Computed values

## triclinic Sc₈InGaAl₂N₁₂ in P1̄, biaxially strained by -4.5% in the (001) plane
r2SCAN meta-GGA results
E_strained − E_unstrained: 79.02 meV/atom
mean in-plane stress σ∥ (positive = tensile): -28.00 GPa

## rhombohedral Hg₅S₄Se in R3m
PET-MAD-S 1.6 (machine-learned potential) results
C44: 10.46 GPa

## rhombohedral Mn₄Co₈Ga₃Ge in R3̄m
DFT (PBE) results
a-axis length: 4.044 Å
cell parameter along the c axis: 39.62 Å

## BaSrMn4O8 in Immm
PBE+U results
volume: 14.4 Å^3/atom

## hexagonal MoReSe₄ in P6̄m2
DFT-LDA results
near-Fermi-level density of states (DOS, window half-width ≈ 0.2 eV): 0.622 states/eV per atom
largest local magnetic moment (spin contribution): 0.011 Bohr magnetons

## Pb2GeSn in P3m1
PET-OMat-S (machine-learned potential) results
bulk modulus B0: 30 GPa

## tetragonal CaHfCd₆ in P4/mmm, +1.6% axial strain in the [100] direction
DFT (PBEsol) results
near-Fermi-level density of states (DOS, window half-width ≈ 0.2 eV): 0.619 states/eV per atom
E_strained − E_unstrained: 1.409 meV/atom
longitudinal stress in uniaxial tension (+) or compression (−): 1.359 GPa

## tetragonal ZrNbO₄ in P4/mmm, +2.25% [110]/[001] shear strain
DFT (PBEsol) results
mean nearest-neighbour distance: 2.147 Å
minimum first-shell coordination distance d_min of O: 2.142 Å
d_max from O to its first coordination shell: 2.544 Å

## hexagonal CsLi₂CuS₂ in P6̄m2
PET-OMat-S (machine-learned potential) results
volume: 23.1 Å^3/atom

## monoclinic CrMnV₂O₈ in C2/m
DFT (PBE) results
remark: doubtful: the gap is so narrow that the bands may be crossed or inverted
computed energy gap: 0.11 eV

## triclinic Na₂H₆SeSO₁₀ in P1
DFT (PBEsol) results
wavenumber of the lowest-lying optical phonon at the Brillouin zone centre (negative if imaginary): 56.31 1/cm
orientationally averaged electronic relative permittivity εr,∞: 2.334
isotropically averaged refractive index n(λ → ∞): 1.528

## rhombohedral In₃GaSbAs₃ in R3m
r2SCAN+D3(BJ) results
volume: 28.2 Å^3/atom